Simulation summary

crystal; space group; method; volume [Å³/atom]
CrSn2O6; P42/mnm, No. 136; r²SCAN; 11
ordered CrSCl0.5I0.5; Pmm2, No. 25; r²SCAN+rVV10; 23